Computed values

- hexagonal GdPdAl, (10-10) facet, 12.4-Å-thick slab: DFT-r2SCAN calculated VBM–CBM gap 0.00 eV
- AgCu2Sn4, film, in (10-11) orientation,, thickness ≈ 7 Å, indices referred to the ordered cell, Bi substituted for the outermost Sn: DFT-PBEsol electron work function 4.18 eV
- La3CrAlS7 (space group P63, hexagonal): DFT-PBEsol E_form -1.75 eV atom⁻¹
- SiSe2 (space group P-4m2, tetragonal), 2D form, 2 ML: rVV10 hole effective mass (harmonic mean over directions) 0.530 m₀
- CaLaIr4P4 (space group P4/mmm): OFR2 density of states N(E) averaged over approximately E_F ± 0.4 eV 0.502 states/eV per atom
- HfNbV2C4 (space group R3m, rhombohedral): PET-OMAD-S (machine-learned potential) bulk modulus K 274 GPa
- FrPbCO3F (space group P-6m2, hexagonal): DFT-PBEsol elastic stiffness constant C44 12.74 GPa
- CsRbPdSe2 (space group Imm2, orthorhombic), (010) facet, 11.4-Å-thick slab: TM (remark: doubtful: it includes the strain energy of another functional's geometry) surface formation energy 0.46 J/m^2
- LaZrNi8B2 (space group P6/mmm), Zn substituting for Ni (12-fold site), 1 in 24: r2SCAN+SOC density of states N(E) averaged over approximately E_F ± 0.4 eV 0.599 states/eV per atom
- CaCo3B2 (space group P6/mmm, hexagonal), neutral carbon in an interstitial position, 36-site supercell, all Δμ = 0 relative to the elemental phases: DFT-PBEsol E_form 1.73 eV
- In2SiS3 (space group P-1, triclinic), neutral sulfur antisite on the indium site (1-fold site), supercell of 36 atoms: DFT-HSE06 calculated maximum gap around the Fermi energy 1.396 eV, calculated E_gap (HOMO-LUMO) 0.000 eV
- HfTi7Zn4N4 (space group P-3m1, trigonal), middle dopant–dopant configuration: DFT-r2SCAN shortest Hf···Hf pair distance d_min 4.367 Å
- Mg6MnGa2, (10-10) film, about 14 Å thick (on the ordered crystal's own axes), with Al for the outermost Ga: PBEsol+DMFT calculated VBM–CBM gap 0.00 eV
- HfCoPt2 (space group I4/mmm, tetragonal): DFT-PBEsol density of states N(E) averaged over approximately E_F ± 0.2 eV 0.669 states/eV per atom, mean Fermi velocity ⟨v_F⟩ 3.146 10⁵ m/s, spin polarization near the Fermi level -46.09 %, shear modulus (VRH average) 107.8 GPa, VRH-averaged elastic modulus E 280.2 GPa, elastic stiffness constant C11 312.8 GPa
- Ga4GeSb2Te (space group I-42m), Sn substituting for Sb, 1 in 10: PET-MAD-S 1.6+D3(BJ) (machine-learned potential) substitutional energy 0.76 eV
- CoNi2Zn (space group I4/mmm), (100) surface, 3.5 Å film: SOGGA density of states N(E) averaged over approximately E_F ± 0.2 eV 1.503 states/eV per atom, spin polarization near the Fermi level -72.48 %, largest atomic spin magnetic moment 1.785 μ_B
- HfTi3C2N2 (space group R3m, rhombohedral): DFT-PBEsol (remark: without LO-TO splitting) highest optical phonon frequency at Γ 701 cm⁻¹
- Cu2HgPbS3Se (space group Cm, monoclinic): DFT-r2SCAN density of states N(E) averaged over approximately E_F ± 0.4 eV 0.340 states/eV per atom
- TlSbO4 (space group Cmmm, orthorhombic), (100) facet, 13.7-Å-thick slab: DFT (LDA) electron work function 7.52 eV
- SrCuO2 (space group Cmcm), Pt substituting for Cu, 1 in 8: DFT-PBEsol density of states N(E) averaged over approximately E_F ± 0.4 eV 0.205 states/eV per atom
- YPd2Zn4 (space group P42/mnm, tetragonal), (100) facet, 11.0-Å-thick slab: r2SCAN+D3(BJ)-ATM electron work function 4.13 eV
- CsCuZnSe2 (space group Cmme, orthorhombic): DD-PBE0+SOC calculated maximum gap around the Fermi energy 3.288 eV, calculated E_gap (HOMO-LUMO) 3.288 eV
- PdAsS (space group P213, cubic), (001) facet, 11.8-Å-thick slab: WC (remark: doubtful: the gap is so narrow that the bands may be crossed or inverted) calculated VBM–CBM gap 0.03 eV
- Ti3In (space group I4/mmm), (100) surface, 6.0 Å film: DFT-r2SCAN surface formation energy 1.85 J/m^2